DFT results

When ThNiSn (F-43m) (at 600 K) is calculated with DFT-r2SCAN, the phonon thermal conductivity (κph) is 3.1 W/(m·K), the κL (isotopically pure) is 3.2 W/(m·K), the lattice thermal conductivity at a crystallite size of 100 nm is 2.6 W/(m·K), the phonon thermal diffusivity is 1.8 mm²/s, the volumetric heat capacity at constant volume is 1.75 MJ/(m³ K) and the Cv-weighted anharmonic phonon linewidth as % of frequency is 2.9.